First-principles data

## tetragonal Al2InTlAs4 (I-4, no. 82)
HSE06 results
theoretical least direct gap: 1.15 eV

## Si16BC14N (P1), (12-1) surface
r²SCAN results
remark: may be polar
surface energy: 3.06 J/m²

## monoclinic Co5V3TiScLi3Ge5 (Cm, no. 8)
optB86b-vdW results
density: 6.67 g/cm³
energy above competing phases: 22 meV/atom

## orthorhombic TiCu2Se3 (C222, no. 21), temperature: 300
r2SCAN+rVV10 results
lattice thermal conductivity along c at 300 K by the Boltzmann equation in r2SCAN: 0.77 W/(m K)